First-principles data

C<sub>12</sub>H<sub>12</sub>N<sub>2</sub>O<sub>2</sub>S in No. 2 by HSE06 => calculated energy gap 2.7 eV